Calculated properties

formula, symmetry, case, theory, remark, result
Pt2Mo-type Ni2V, Immm, "r2SCAN structure, axes a < b < c", PBEsol + Boltzmann transport with a constant mean free path, the same calculation in r2SCAN missed its lab check; so anisotropic that a polycrystal's value can lie far from the mean, apparent carrier density from the size of the mean Hall coefficient at 295 K 12.8 ×10²² cm⁻³; Hall mobility at 295 K per nm of mean free path 0.725 cm²/(V s)
N2O on clean Rh(111), -, "coverage 1.01 per nm², intact", vdW-DF2, "at best metastable, as a reacted form is lower in r2SCAN+rVV10", shortest bond from adsorbate N to surface Rh 2.04 Å
4H-CSi, -, "Cl_C–V_C, on the hexagonal site of C and the hexagonal site of C, net spin 1 μB at charge +2 and 0 μB at charge +1, in a metastable form at charge +2", HSE06 hybrid DFT, "from an extrapolated curve; such barriers missed their lab check, and real ones can be far lower", classical capture barrier from the configuration-coordinate curves (electron capture at charge +2) 1.42 eV
F occupying the oxygen site in underdense a-InGaZnO4 (ρ = 4.75 g cm⁻³), -, "at an O site originally bonded to Zn at 1.95 Å, Zn at 2.00 Å, Zn at 2.05 Å, In at 2.06 Å", HISS, a learned potential made the glass; not checked against measurements; one site in one model, transition level below conduction band (+1/-1) -0.68 eV
MgO, Fm-3m, "N on O's site next to interstitial H, charge 0, C3v symmetry, local vibrational mode: the 2nd highest of 2, a bend or wag of H across its bond to N, 2-fold degenerate", r2SCAN meta-GGA, -, harmonic wavenumber 1201 cm-1; harmonic wavenumber (D in place of the defect's H) 875 cm-1
TiCl4 on clean Co(0001), -, "coverage 1.19 per nm², intact", rev-vdW-DF2, the same calculation in r2SCAN+rVV10 missed its lab check, adsorption energy (negative if bound) -2.40 eV
Si-Si bond scission by HF2⁻(aq) at the SiH2-SiH2 unit of cyclo-SiH2(SiH2)4 (a molecular model of a-Si), -, "3 further explicit waters, etchant at 1 mol/L, associative path", ωB97M-V/SMD//B3LYP-D4, "this method missed its lab check; no saddle was found, so a constrained structure stands in for it", electronic energy of the second transition state relative to the separated reactants (Si-Si breaks) 25.3 kJ/mol; electronic energy of the third transition state relative to the separated reactants (Si-F forms and 2 H transfers) 25.3 kJ/mol
"loss of one Cl atom from adsorbed SiCl(CH3)2 to the Ir(111) surface, leaving Si(CH3)2* and Cl*", -, -, rev-vdW-DF2, this method missed its lab check, activation barrier from the adsorbed reactant 0.43 eV
amorphous Al2O3 with 7.2 OH per nm², -, "reaction O-H* + HfCl4 → O-HfCl3* + HCl, 1.11 nm² cell", r2SCAN+rVV10, this method missed its lab check on barriers; includes a surface proton's move; one patch of a glass that a learned potential made; other bonds change too; the saddle may be that of another motion; the slab has a lower form, activation barrier (from the adsorbed state) 0.92 eV
O2Zr, Pca21, Au_i defect, HSE06 hybrid DFT, "a lower state may be missing; spin-orbit coupling matters here, and is left out; the carriers may be the host's own; less sure for a partly filled d or f shell; the host's gap may be too narrow; the guest may have taken a host atom's site; this method missed its lab check", transition level above valence band (+1/-1) 3.41 eV; transition level below conduction band (+1/-1) 2.12 eV
peroxide-type STH defect (q = +2) in a-InGaZnO (In/Ga/Zn = 1/1/2), -, "Fermi level at the conduction band minimum, against the perfect film", HISS, "a learned potential made the glass; not checked against measurements, and a related check on crystals missed", standard deviation over sites at the top of the valence band of the formation energy (charge +2) 0.22 eV
the reaction Al(CH3)2* → Al(CH3)* + CH3* on Mo(110), -, -, harmonic transition-state theory on r2SCAN+rVV10//rev-vdW-DF2, "the same calculation in rev-vdW-DF2 missed its lab check on barriers; no saddle, as the path falls straight to the products", "log10 of the forward rate constant in s⁻¹ (200 °C) 13.0; log10 of the forward rate constant in s⁻¹ (300 °C) 13.1; log10 of the forward rate constant in s⁻¹ (400 °C) 13.1; log10 of the backward rate constant in s⁻¹ (300 °C, per site at unit coverages) 6.5"
complex of one oxygen vacancy and one added chlorine atom near the boundary between an amorphous Al2O3 film and bixbyite-phase In2O3(001), -, 1.2 Å into the amorphous Al2O3 from interface 1, HISS, one site in one model; shallow levels aren't counted, stable charge across the gap of bixbyite In2O3 1 e
an isolated pair of neutral Cr and As atoms, -, "lowest electronic state found, the interaction energy over the bare nuclei's repulsion", scalar-relativistic r2SCAN, not checked against measurements, screening function (0.6 Å apart) 0.0375; screening function (0.7 Å apart) 0.0263; screening function (0.8 Å apart) 0.0188; screening function (0.9 Å apart) 0.0132; screening function (1 Å apart) 0.00926; screening function (1.1 Å apart) 0.00644
amorphous In-Ga-Zn oxide (In:Ga:Zn = 4:1:1), -, "In atom (with a share of the trapped electrons; neighbours O at 2.12, 2.16, 2.24, 2.46 and 2.51 Å; nearest metal In at 2.81 Å; 3.75 Å from the defect) at interstitial H (charge -1; as a hydroxyl; nearest metals Ga at 2.3 Å, In at 2.4 Å, In at 2.6 Å, Zn at 2.7 Å and In at 2.7 Å)", r2SCAN meta-GGA, "a learned potential made the glass; metals trap two of the electrons, and in HSE06 such forms are almost never as stable as charge +1", gain of s electrons in the atom's sphere (relative to the same atom without the defect) 0.12
"surface reaction NH2NH_ads → NH2N_ads + H_ads on HfN(100), Hf/N termination", -, -, r2SCAN+rVV10//rev-vdW-DF2, the same calculation in rev-vdW-DF2 missed its lab check; the program warned about an electronic state, activation barrier from the adsorbed reactant 1.80 eV